At the r2SCAN level, the (110) surface of HfZr2Cu (space group P4/mmm) (11.1 Å film) shows a surface energy σ of 1.8 J/m².
According to HISS+SOC, a (001) slab of Pb2PdCl6 (space group P21/c, no. 14) (16.1 Å film) has an electron affinity of 4.2 eV.
At the HSE06 level, the (001) surface of Ti3Zn2O (space group P4132) (10.1 Å film) shows an electron work function of 3.7 eV.
At the HISS level, the (10-10) surface of Hf4In2BN (space group P-3m1) (14.4 Å film) shows an electron work function of 3.8 eV.
At the WC level, B-site Ge (site 2 of 2) in SrB4O7 (space group Pmn21, no. 31) (1 in 16) (remark: doubtful: it includes the strain energy of another functional's geometry) shows a substitution energy of 6.2 eV.
According to r2SCAN, Al5Sb3Se3 (space group Pmm2, no. 25) has a lattice parameter a of 4.169 Å, a unit cell dimension b of 12.47 Å, a c-axis lattice parameter of 6.024 Å, a density ρ of 3.908 g/cm^3, an avg. NN distance r_NN of 2.472 Å and a mean bond length at the Al site for 4-fold coordination of 2.567 Å.
According to PBEsol, a (100) slab of Ca2ScCu9 (space group C2/m, no. 12) (4.1 Å film) has a surface energy σ of 1.2 J/m².
At the WC level, Mo4AgCuAl10 (space group Pmmm, no. 47) shows a density of states within about 0.4 eV of the Fermi energy of 0.236 states/eV per atom.
According to HSEsol, a (110) slab of FeRh5Ga4 (space group P4/mmm, no. 123) (8.4 Å film) has a computed electronic band gap of 0.0 eV.
According to PBEsol, Ta4ReWMn2 (space group Pmm2, no. 25) has a density of states within about 0.4 eV of the Fermi energy of 0.492 states/eV per atom, a Hill shear modulus of 118.5 GPa, a polycrystalline Young's modulus (Hill) of 309.6 GPa, a highest Γ-point phonon frequency of the simulation cell of 275.2 cm^-1, a Ta2WMn–Ta2ReMn mixing energy (Pmma endmembers as reference) of -0.389 meV per atom and a Hill-averaged Poisson ratio of 0.307.
According to r2SCAN, La5TaNbO12 (space group C2, no. 5) has a density of states within about 0.4 eV of the Fermi energy of 0.105 states/eV per atom and a La5Nb2O12–La5Ta2O12 mixing energy (C2/m endmembers as reference) of -3.076 meV per atom.
According to PBEsol, Cs3Rb2AuBi2 (space group R-3m, no. 166) has a volume of 44 Å³/atom.
According to PBEsol, a (110) slab of YScN2 (space group I41/amd, no. 141) (9.9 Å film) has an electron affinity of 2.5 eV.
At the r²SCAN+rVV10 level, a neutral Sn vacancy in La4CoSnBi (space group P21/m, no. 11) (28-atom cell) shows a density of states within about 0.4 eV of the Fermi energy of 0.703 states/eV per atom.
At the MS2 level, Cu2SiSe2S (space group Cmc21, no. 36) (remark: doubtful: it includes the strain energy of another functional's geometry) shows a Cu2SiS3–Cu2SiSe3 mixing energy (Cmc21 endmembers as reference) of 12.3 meV per atom.
According to PET-OMAD-S (machine-learned potential), Sr2AlGeBi (space group P21/m) has a Hill shear modulus of 16.60 GPa, a polycrystalline Young's modulus (Hill) of 42.07 GPa, a highest Γ-point phonon frequency of the simulation cell of 321.1 cm^-1, a Hill-averaged Poisson ratio of 0.267, a polycrystalline longitudinal sound velocity of 3.216 km/s and a polycrystalline transverse sound velocity of 1.813 km/s.
According to PBEsol, Zn-site Ga in Ag2Zn2TeO6 (space group C2/m, no. 12) (1 in 8) has a computed widest band gap in the vicinity of the Fermi level of 0.429 eV and a computed energy gap between occupied and unoccupied states of 0.000 eV.
According to HISS, the (100) surface of CaZn2Al2 (space group I4/mmm) (4.1 Å film) has a computed electronic band gap of 0.0 eV.
At the HSE12 level, a free-standing 2D crystal of FePd2O6 (space group P-31m, no. 162) (1 layer) shows a largest on-site spin moment of 2.382 μB.
According to r2SCAN, Cu substituting for Ga in zinc-blende GaN (space group F-43m) (1 in 16) has a substitution energy of 4.3 eV.
According to HSE06, Nb5CrW4 (space group Cm, no. 8) has a computed electronic band gap of 0.0 eV.
According to vdW-DF2, Zr3IrNi2Zn3 (space group P-62m) (remark: doubtful: it includes the strain energy of another functional's geometry) has an E_f of -0.4 eV per atom.
At the HSE06 level, a slab cut parallel to the (100) plane of MgAg2Cu (about 10 Å thick ({110} on the underlying tetragonal axes)) shows a computed electronic band gap of 0.0 eV.
According to r2SCAN, B-site P in AlB2-type YB2 (1 in 16) has a density of states within about 0.4 eV of the Fermi energy of 0.275 states/eV per atom.